Calculations on In2 Ni1 Y1 [Cmcm] with r2SCAN yield a formation energy from the elements of -0.5 eV atom⁻¹.

With r2SCAN, we obtain for Ba3 Ga1 Ge1 H5 [R3m] an atomic volume of 21 A^3/atom.

Calculations on F7 K2 Pa1 [C2/c] with r2SCAN yield a calculated E_gap of 4.6 eV.

With HSE06, we obtain for B3 Li1 O5 [Cmc21] a calculated E_gap of 9.1 eV. Experiment gives B3 Li1 O5 (Pna21) a band gap of 7.75 eV (298 K, direct).

Calculations on MnAs2O6 [P-31m] with r2SCAN+rVV10 yield a calculated direct band gap of 2.01 eV.

Calculations on C2HN3Cl4 [P21/m] with r2SCAN+D3 yield a formation energy from the elements of 0.0 eV atom⁻¹.

Calculations on SrNi2Zn2 [I4/mmm] with r2SCAN yield an atomic volume of 18 A^3/atom.

Calculations on Mo2 N3 V1 [Pmn21] with PBE yield a calculated density of 8.22 g/cm³, a formation energy with respect to competing phases of 5 meV per atom, a crystal binding energy relative to isolated atoms of 6.29 eV atom⁻¹ and an electronic DOS g(EF) of 0.33 per eV per atom.

Calculations on alpha-Ag3VO4 with HSE06 yield a calculated E_gap of 2.4 eV.

Calculations on Fe1 O6 Os2 [C2/m] with r2SCAN+U yield a bulk elastic modulus of 231 GPa.

Calculations on O6 Rb1 V2 Y1 [P4/mmm] with r2SCAN+U yield an atomic volume of 14 A^3/atom.

Calculations on Fr2 Ge1 H6 [Fm-3m] with r2SCANh yield a formation energy from the elements of -0.1 eV atom⁻¹.

With r2SCAN+rVV10, we obtain for Au1 Cs2 Ge4 Rb1 [Pmn21] a net magnetization of 0.0 μ_B/atom.

Calculations on Br3 Cd1 Cs2 I1 [P4/nmm] with r2SCAN+rVV10 yield a calculated E_gap of 2.7 eV.

With PBE, we obtain for As2 K2 S6 Sn1 [P-3] a formation energy from the elements of -0.6 eV atom⁻¹.

With r2SCAN+rVV10, we obtain for KMnHCl2 [P4/mmm] a net magnetization of 0.0 μ_B/atom.